{"compound": "LiLaTe2", "space_group": "Pmmn", "method": "HSE06", "calculated band gap [eV]": 1.2}
{"compound": "GdCuO3", "space_group": "R-3c", "method": "HSE06", "calculated band gap [eV]": 2.0}
{"compound": "C12H10Br2", "space_group": "C2/c", "method": "HSE06", "calculated band gap [eV]": 3.7}
{"compound": "Bi4V2O11", "space_group": "P1", "method": "HSE06", "calculated band gap [eV]": 4.0}
{"compound": "Cu3O2(BO3)", "space_group": "P21/c", "method": "HSE06", "calculated band gap [eV]": 1.2}
{"compound": "Ta3TeI4Cl3", "space_group": "P3m1", "method": "HSE06", "calculated band gap [eV]": 1.5}
{"compound": "thiourea (CH4N2S)", "space_group": "Pnma", "method": "HSE06", "calculated band gap [eV]": 4.4}
{"compound": "RbAu2As", "space_group": "Cmcm", "method": "HSE06", "calculated band gap [eV]": 1.4}